First-principles data

## cubic GaP, (110)-oriented surface, 11.5 Å film
DFT (r2SCAN) results
ionization energy: 5.59 eV
experiment: ionisation energy 5.98 eV (single crystal, (110) face, 1x1 surface)